## Y2S2Se (Immm)
PET-OMAD-S (machine-learned potential) results
modulus of rigidity (Hill average): 25.88 GPa
E_Hill: 66.83 GPa
Hill-averaged Poisson ratio: 0.291
longitudinal wave speed cL in a polycrystal: 4.688 km/s
polycrystalline transverse sound velocity: 2.544 km/s
elastic Debye temperature θD: 282.9 K

## Ba2AuN (R3m)
DFT (r2SCAN) results
hole effective mass (harmonic mean over directions): 1.202 m0

## SnHfSi2O7 (C2)
DFT (PBEsol) results
heat of formation: -2.72 eV per atom

## BaSrF4 (P4/nmm), 2 + 2 superlattice
DFT (PBEsol) results
static εr: 7.9

## La3SbBi2 (P-3m1)
r²SCAN+SOC results
electronic density of states near the Fermi level (within about 0.2 eV): 0.137 states/eV per atom

## HgAlSCl (P3m1)
PET-MAD-S 1.6+D3(BJ) (machine-learned potential) results
atomic volume: 25.7 Å^3/atom

## Ir2PtRhAl2 (P4mm)
DFT (PBEsol) results
remark: doubtful
electronic density of states near the Fermi level (within about 0.4 eV): 0.798 states/eV per atom

## LaCaNiCu (Amm2)
v2-sregTM results
remark: doubtful
average Fermi velocity: 3.339 10⁵ m/s